## TaHfScO6 [P-31c, No. 163]
PBEsol results
remark: without LO-TO splitting
maximum zone-center phonon frequency (no LO-TO splitting): 740 cm⁻¹

## AlCr2VB4 [Pmmm, No. 47]
r2SCAN results
density of states N(E) averaged over approximately EF ± 0.2 eV: 0.349 states/eV per atom
Hill shear modulus: 215.3 GPa
Young's modulus (Voigt–Reuss–Hill average): 506.5 GPa
ν (Hill average): 0.176
isotropic aggregate VP: 10.10 km s⁻¹
speed of sound (shear waves, polycrystal): 6.334 km s⁻¹